Within r²SCAN+SOC, LaN2 [No. 15] is found to have a near-Fermi-level density of states (DOS, window half-width ≈ 0.2 eV) of 0.515 states/eV per atom.
Within DFT-r2SCAN, O6SrV2 [No. 12] is found to have a unit cell dimension a of 9.281 Å, a unit-cell edge length b of 3.643 Å, a c of 7.385 Å, a mass density of 4.044 g/cm^3, a mean nearest-neighbour (NN) spacing of 1.813 Å and a cell angle beta (conventional cell) of 110.1 deg.
Within DFT-PBEsol, PbSSeSn [No. 8] is found to have a theoretical max. energy gap near E_F of 0.576 eV and a theoretical highest occupied to lowest unoccupied eigenvalue gap of 0.576 eV.
Within DFT-r2SCAN, a neutral Sb-on-In antisite (site 1 of 3) in In3AlSb4 [P3m1] (32-atom cell, from the pure elements) (remark: doubtful) is found to have a defect formation energy of 1.68 eV.